When a (310)-oriented HfGe2O6 surface [C2/c] is calculated with r²SCAN, the surface energy is 1.11 J/m^2. When a (0001)-oriented FeNi2SbO6 surface [R3] is calculated with r²SCAN+U, the surface energy is 1.30 J/m^2. We ran r²SCAN on a (100)-oriented RhMoP surface [Pnma] and found that its surface energy is 2.25 J/m^2. When the (331) surface of half-Heusler ZrCoSb [F-43m] (no spin) is calculated with r²SCAN (remark: may be polar), the surface energy is 1.99 J/m^2.